First-principles data

[DD-r2SCAN] monoclinic HfO2, complex of a Ba-on-Hf substitution and a Ta-on-Hf substitution, spin state with total moment 0 μB for defect charge -1 and 1 μB for defect charge -2: transition level above valence band (-1/-2) = 5.40 eV, transition level below conduction band (-1/-2) = 1.18 eV